{"formula": "hafnium nitride (HfN)", "sg": "Fm-3m, No. 225", "case": "diffusion of interstitial Cl, host N pushed off its site and replaced by Cl in the relaxed initial state", "xc": "PBEsol + harmonic transition-state theory on rescaled r²SCAN geometries and vibrations", "remark": "not checked against measurements; the small cell strains the interstitial, raising its energy; the small cell strains the saddle, raising its energy; most of the impurity would be trapped at vacancies, so a measured diffusivity would be lower", "log10 of the diffusivity in m²/s (100 °C)": -33.4, "log10 of the diffusivity in m²/s (400 °C)": -21.7, "log10 of the diffusivity in m²/s (800 °C)": -16.3, "activation energy of diffusion (Arrhenius slope at 400 °C) [eV]": 1.94, "log10 of the diffusion prefactor D0 in m²/s (400 °C)": -7.2}
{"formula": "amorphous SiO2 with a surface Si-CH3 density of 4.1 nm⁻²", "case": "C atom (in a molecule with no bond to the surface; bonded to 3 H and C; one of 2 alike) of intact adsorbed Hf(MeCp)2Me(OMe), coverage 0.69 × 10¹⁴ cm⁻²", "xc": "PBEsol ΔSCF on r²SCAN+rVV10 geometries", "remark": "not checked against measurements; one small patch, and a learned potential made the glass", "core-level C 1s binding-energy shift (relative to C bonded to 3 H and C in gaseous Hf(MeCp)2Me(OMe)) [eV]": -1.22}
{"formula": "CH3Br* ⟶ CH3* + Br* on the Si-terminated ZrSi2(021) surface (c < a < b)", "xc": "harmonic transition-state theory on RPBE//rev-vdW-DF2", "log10 of the forward rate constant in s⁻¹ (200 °C)": 3.8, "log10 of the forward rate constant in s⁻¹ (300 °C)": 5.4, "log10 of the forward rate constant in s⁻¹ (400 °C)": 6.5, "log10 of the backward rate constant in s⁻¹ (300 °C, per site at unit coverages)": -12.4, "log10 of the reaction probability per collision from the gas (300 °C)": -10.3}
{"formula": "molybdenum (Mo)", "sg": "Im-3m, No. 229", "case": "interstitial-substitutional C-Cl pair (Cl on the Mo site), supercell with 108 lattice sites", "xc": "RPBE on rescaled r²SCAN geometries", "remark": "not checked against measurements; the interaction reaches far, so further shells and periodic images may matter; only an order of magnitude, with no vibrational entropy", "log10 of the equilibrium pairing constant (the pairs' concentration over the product of the lone atoms', all per host atom, in dilute solution at 100 °C)": 9.1, "log10 of the equilibrium pairing constant (the pairs' concentration over the product of the lone atoms', all per host atom, in dilute solution at 400 °C)": 4.8}
{"formula": "bixbyite yttrium oxide", "case": "Ca replacing Y adjacent to F replacing O, most stable configuration of each charge state", "xc": "r²SCAN", "remark": "not checked against measurements", "transition level above valence band (0/-1) [eV]": 4.58, "pressure coefficient of the transition level's height above the valence band (0/-1) [meV/GPa]": 16, "pressure coefficient of the transition level's depth below the conduction band (0/-1) [meV/GPa]": 11}
{"formula": "gas-phase abstraction MoH2(EtCp)2 + CH3 → MoH(EtCp)2 + CH4", "xc": "transition-state theory with Eckart tunneling on r²SCAN-D4//ωB97X-D3(BJ)", "remark": "not checked against measurements", "log10 of the rate constant in cm³ molecule⁻¹ s⁻¹ (100 °C, high-pressure limit)": -13.3, "log10 of the rate constant in cm³ molecule⁻¹ s⁻¹ (200 °C, high-pressure limit)": -13.2, "log10 of the rate constant in cm³ molecule⁻¹ s⁻¹ (300 °C, high-pressure limit)": -13.1, "log10 of the rate constant in cm³ molecule⁻¹ s⁻¹ (400 °C, high-pressure limit)": -13.0}
{"formula": "elementary step CH3NHCH2* → CH3NHCH* + H* at the Co/Si-terminated (110) surface of CoSi2", "xc": "optB88-vdW//rev-vdW-DF2", "remark": "not checked against measurements", "reaction energy (each species adsorbed separately) [eV]": 0.44}
{"formula": "MgZn7Se8", "sg": "F-43m", "case": "Sr on Zn's site, an ordered alloy, on the 4b site with 4 Se neighbours at a mean 2.47 Å, with the pure elements as reservoirs", "xc": "r²SCAN with HSE06 band edges", "remark": "not converged with the cell's size; not checked against measurements", "formation energy with Fermi level in mid gap [eV]": -1.42, "most stable charge with Fermi level in mid gap [e]": 0.00}
{"formula": "reaction Cu(dmap)* + H* → Cu* + Hdmap* on Al/Cu-terminated θ-CuAl2(101)", "case": "Hdmap: 1-dimethylamino-2-propanol, dmap: 1-dimethylamino-2-propoxide", "xc": "harmonic transition-state theory on r²SCAN+rVV10//rev-vdW-DF2", "remark": "the same calculation in rev-vdW-DF2 missed its lab check on barriers; the surface itself rearranges; only an estimate, as no saddle converged", "log10 of the forward rate constant in s⁻¹ (200 °C, per site at unit coverages)": -3.7, "log10 of the forward rate constant in s⁻¹ (300 °C, per site at unit coverages)": -0.6, "log10 of the forward rate constant in s⁻¹ (400 °C, per site at unit coverages)": 1.5, "log10 of the backward rate constant in s⁻¹ (300 °C, per site at unit coverages)": 8.9}
{"formula": "In(OH)F(H2O)-NHIn(OH)2(H2O) + H2O2(aq) In-N bond-cleavage step without O-O scission, on a cluster model of InN", "case": "3 additional explicit water molecules, 1 M etchant, pathway in which the metal first binds the incoming group", "xc": "ωB97M-V/SMD//B3LYP-D4", "remark": "this method missed its lab check; includes the metal's uptake of water; the metal may hold too few waters; forms with a further bridge, which can be much lower, were left out", "Gibbs energy of the reactant complex relative to the separated reactants (25 °C) [kJ/mol]": -38.9, "Gibbs energy of the first transition state relative to the separated reactants (In-O forms, 25 °C) [kJ/mol]": -25.1, "Gibbs energy of the intermediate relative to the separated reactants (with the bond whole and a new group other than water on the metal, 25 °C) [kJ/mol]": -38.8, "Gibbs energy of the second transition state relative to the separated reactants (In-N breaks and H transfer, 25 °C) [kJ/mol]": 27.5, "Gibbs energy of the product complex relative to the separated reactants (25 °C) [kJ/mol]": -26.4}
{"formula": "a-Al2O3 with 7.2 surface OH sites per nm²", "case": "band of the O-H stretch of weakly hydrogen-bonded OH bonded to Al (one mode per cell) at the reacting site after the step O-H* + HfCl4 → O-HfCl3* + HCl, computational cell 1.1 nm² in area", "xc": "r²SCAN+rVV10", "remark": "such values missed their lab check in r2SCAN+rVV10; one small patch, and a learned potential made the glass; other bonds also changed, which the equation doesn't show; the product may have lower forms; rough for a hydrogen-bonded group", "anharmonic wavenumber (Morse estimate) [cm-1]": 3642}
{"formula": "transition state of the gas-phase protolysis RuCp2 + PH3 → Ru(PH2)Cp + CpH", "case": "singlet pathway", "xc": "ωB97X-D3(BJ)", "magnitude of the imaginary frequency [cm-1]": 1378, "total Hirshfeld charge on the first reactant's atoms [e]": 0.03}